DFT results

compound, case, method, remark, increase in Gibbs energy at 25 °C across the pair of points setting the barrier in ωB97M-V [kJ/mol]
"HF2⁻ attack on the Si-O bond of Si(OH)2-O in the Si(OH)2O(SiH2O)4 ring, a cluster model of SiO2, in water", "microsolvated by 3 extra waters, 1 mol/L etchant, associative route", B3LYP-D4/C-PCM, "this method missed its lab check; rough, as its top isn't a saddle", 52.8
"Si(CH2SiH3)(OH)2–NHSiH3 + H2O (aqueous Si–N cleavage assisted by NH3, SiCN cluster model)", "microsolvated by 3 extra waters, 1 mol/L etchant, associative route", B3LYP-D4/C-PCM, this method missed its lab check; ωB97M-V's Si-N barriers are far below those from measured etch rates, 83.1